{"compound": "Ga-Zn-O in the amorphous phase (Ga:Zn at. ratio 1:1)", "system": "36 Zn atoms, pristine, quenched model 3", "method": "HSE06 on r2SCAN geometries", "remark": "such values missed their lab check; a learned potential made the glass", "mean absolute ⁶⁷Zn NQCC (C_Q) over all Zn nuclei [MHz]": 23.8, "magnitude of the ⁶⁷Zn quadrupole coupling constant C_Q averaged over the 31 atoms with 4 O nearest neighbors [MHz]": 23.1, "magnitude of the ⁶⁷Zn quadrupole coupling constant C_Q averaged over the 3 atoms with 5 O nearest neighbors [MHz]": 12.7}
{"compound": "the product complex of the gas-phase protolysis Sn(N(CH3)2)4 + HI → Sn(N(CH3)2)3I + HN(CH3)2", "system": "singlet", "method": "ωB97M-V//ωB97X-D3(BJ)", "remark": "not checked against measurements", "relative enthalpy at 298 K (vs. separated reactants) [kJ/mol]": -146.6}
{"compound": "amorphous In-Ga oxide (In:Ga = 1:2)", "system": "Ga atom (bonded to 4 O; to 5 O without the defect; 2.28 Å from the defect) at an O vacancy holding two H (charge +2; as one H on metal and a hydroxyl; the missing O was bonded to 3 Ga; nearest metals Ga at 1.8 Å, Ga at 2.3 Å, Ga at 2.7 Å, Ga at 3.0 Å and Ga at 3.0 Å)", "method": "r2SCAN", "remark": "not checked against measurements; a learned potential made the glass; without the cell's charged background, about 0.2 eV higher per unit of positive charge; with the core hole its sign may differ", "initial-state chemical shift of the Ga 1s binding energy from its mean in the defect-free film [eV]": -0.02, "initial-state Ga 1s core-level binding energy shift relative to the same atom in the defect-free structure [eV]": 0.31}
{"compound": "MgZnO2 (Pmc21) with Zr replacing 6.25% of the Mg atoms, i.e. 1.3×10²¹ Zr atoms per cm³", "system": "ordered alloy, periodic dopants in charge state q = 0, undoped lattice parameters from r2SCAN, w/o SOC", "method": "r2SCAN", "remark": "not checked against measurements", "height of the Fermi level above the conduction band bottom [eV]": 1.523}